First-principles data

Calculations on MgSiTa2O8 (P2) with DFT-PBE yield an electron effective mass m* of 1.67 m0.
With DFT-PBE, we obtain for ordered Ga0.5Al0.5Sb (R3m) ((0001)-plane biaxial strain: +1%) a unit cell dimension a of 4.446 Å, a unit cell dimension c of 21.45 Å, a density of 4.617 g/cm3, a mean NN distance of 2.699 Å, a shortest Ga nearest-neighbour distance of 2.697 Å and a longest Ga bond length in the first coordination shell of 2.713 Å.